DFT results

Compound & Space group & Theory & Remark & Result \\
\hline
DyFe3(BO3)4 & #152 & r²SCAN+U shifted to the HSE06 gap & 4f levels left out & energy at which direct absorption first reaches 1 per micrometre 3.85 eV; calculated absorption onset relative to the band gap 0.08 eV; energy at which direct absorption first reaches 10 per micrometre 4.13 eV; linear absorption coefficient (direct transitions, 589 nm) 0.00 per μm; ideal solar cell efficiency η (thickness L = 0.5 μm, direct absorption) 0.2 % \\
Y2TiRuSi2 & #115 & r2SCAN meta-GGA & - & Ru-site V_zz 0.03 ×10²¹ V/m²; Si-site V_zz -1.73 ×10²¹ V/m²; EFG asymmetry (Si) 0.73 \\